the product complex of the gas-phase silylation WH2Cp2 + SiH4 → WH2(SiH3)Cp + CpH, singlet by r²SCAN-D4//ωB97X-D3(BJ) (remark: not checked against measurements; strong spin-orbit coupling is left out) → 298 K enthalpy referenced to the isolated reactants -6.7 kJ mol⁻¹
an intermediate of the gas-phase addition MoOCl4 + BH3 → MoH(BH2O)Cl4, singlet, with both the old and the new bonds by PBE0-D3(BJ)//ωB97X-D3(BJ) (remark: not checked against measurements) → 298 K enthalpy referenced to the isolated reactants -51.6 kJ mol⁻¹
post-reaction complex of the ligand exchange InF$_{3}$ + Al(CH$_{3}$)$_{3}$ → In(CH$_{3}$)F$_{2}$ + Al(CH$_{3}$)$_{2}$F in the gas phase, S = 0 by r²SCAN-D4//ωB97X-D3(BJ) (remark: not checked against measurements) → 298 K enthalpy referenced to the isolated reactants -366.0 kJ mol⁻¹
the reactant complex of the gas-phase abstraction Ni(dmap)2 + H → Ni(CH3N(CH3)CH2CH(CH2)O)(dmap) + H2, doublet; dmap: 1-dimethylamino-2-propoxide by PW6B95-D3(BJ)//ωB97X-D3(BJ) (remark: not checked against measurements) → 298 K enthalpy referenced to the isolated reactants -76.2 kJ mol⁻¹
the reactant complex of the gas-phase addition MoO2I2 + NH3 → MoO(NH2)(OH)I2, singlet by ωB97M-V//ωB97X-D3(BJ) (remark: not checked against measurements) → 298 K enthalpy referenced to the isolated reactants -65.0 kJ mol⁻¹
the product complex of the gas-phase reaction Si(CH3)2(N(CH3)2)2 + HOSiH2OSiH2OH → Si(CH3)2(N(CH3)2)(OSiH2OSiH2OH) + HN(CH3)2, singlet; second reactant: a molecular model of a pair of neighbouring silanols; surface modeled: silica by ωB97M-V//ωB97X-D3(BJ) (remark: not checked against measurements) → 298 K enthalpy referenced to the isolated reactants -128.7 kJ mol⁻¹
pre-reaction complex of the gas-phase protolysis AlH(CH$_{3}$)$_{2}$ + H$_{2}$O$_{2}$ → Al(CH$_{3}$)$_{2}$(OOH) + H$_{2}$, S = 0 by PBE0-D3(BJ)//ωB97X-D3(BJ) (remark: not checked against measurements) → 298 K enthalpy referenced to the isolated reactants -75.2 kJ mol⁻¹
the product complex of the gas-phase ligand exchange SiF4 + Al(C2H5)3 → SiF3CH2CH3 + Al(C2H5)2F, singlet by PW6B95-D3(BJ)//ωB97X-D3(BJ) (remark: not checked against measurements) → 298 K enthalpy referenced to the isolated reactants -123.5 kJ mol⁻¹
an intermediate of the gas-phase ligand exchange MoHCp(CO)3 + AlH3 → MoH2(CO)3 + AlH2Cp, singlet, with both the old and the new bonds by PW6B95-D3(BJ)//ωB97X-D3(BJ) (remark: not checked against measurements) → 298 K enthalpy referenced to the isolated reactants -15.2 kJ mol⁻¹
the reactant complex of the gas-phase protolysis ScCp3 + HCOOH → Sc(HCOO)Cp2 + CpH, singlet by r²SCAN-D4//ωB97X-D3(BJ) (remark: not checked against measurements) → 298 K enthalpy referenced to the isolated reactants -66.7 kJ mol⁻¹
ligand-exchange intermediate for TiBr$_{4}$(g) + AlI$_{3}$(g) → TiBr$_{3}$I(g) + AlBrI$_{2}$(g), singlet state, old and new bonds both present by ωB97M-V//ωB97X-D3(BJ) (remark: not checked against measurements) → 298 K enthalpy referenced to the isolated reactants -38.6 kJ mol⁻¹
encounter complex of GeH$_{4}$ and GeH$_{2}$ preceding the gas-phase insertion that yields GeH$_{3}$GeH$_{3}$, S = 0 by ωB97M-V//ωB97X-D3(BJ) (remark: not checked against measurements) → 298 K enthalpy referenced to the isolated reactants -31.9 kJ mol⁻¹
post-reaction complex of the ligand exchange ZrF$_{4}$ + Si$_{2}$H$_{6}$ → ZrHF$_{3}$ + SiH$_{3}$SiH$_{2}$F in the gas phase, S = 0 by PBE0-D3(BJ)//ωB97X-D3(BJ) (remark: not checked against measurements) → 298 K enthalpy referenced to the isolated reactants 66.5 kJ mol⁻¹
gas-phase encounter complex of CH$_{3}$CH$_{2}$OH and Si(NH$_{2}$)(OSiH$_{3}$)$_{3}$ leading to NH$_{3}$ and Si(OSiH$_{3}$)$_{3}$(OCH$_{2}$CH$_{3}$), singlet; second reactant: a molecular model of an amino group on oxide; surface modeled: silicon oxynitride by ωB97M-V//ωB97X-D3(BJ) (remark: not checked against measurements) → 298 K enthalpy referenced to the isolated reactants -33.2 kJ mol⁻¹
reactant complex of the gas-phase reaction Hf(CH3O)3Cp + Si(NH2)4 → Hf(CH3O)2(NH2)Cp + Si(NH2)3(OCH3), singlet; second reactant: a molecular model of an amino group; surface modeled: silicon nitride by r²SCAN-D4//ωB97X-D3(BJ) (remark: not checked against measurements) → 298 K enthalpy referenced to the isolated reactants -49.7 kJ mol⁻¹
intermediate of the gas-phase ligand exchange Nb((CH3)3CN)(N(CH3)2)3 + SiH2Cl2 → Nb((CH3)3CN)(N(CH3)2)2Cl + SiH2ClN(CH3)2, singlet state, off-pathway, with both old and new bonds present by ωB97M-V//ωB97X-D3(BJ) (remark: not checked against measurements) → 298 K enthalpy referenced to the isolated reactants -44.8 kJ mol⁻¹